* α-gallium oxide in R3̄c, Se replacing O (SeO): HSE06 d_min(Se–Ga), q = 0 2.23 Å, displacement of Se from the lattice site in charge state 0 0.12 Å